| Formula | System | Theory | Remark | Core-level Mo 3d5/2 binding energy (from the Fermi level, calibrated to one measured line) [eV] | Core-level Mo 3d5/2 binding-energy shift (relative to the substrate's own line) [eV] |
|---|---|---|---|---|---|
| adsorbate-free Mo (110) facet | surface Mo atom (bonded to 10 Mo, and to Cl and Ta of the adsorbate; 0.1 Å above the adsorbate-free surface's top heavy atom; one of 4 alike) beside reacted TaCl5 (split into Cl3Ta (on Mo) and 2 × Cl (on Mo)), coverage 0.89 per nm² | PBEsol ΔSCF on r²SCAN+rVV10 geometries | its lab check passed, but had no case like this; other products may be lower | 227.76 | -0.14 |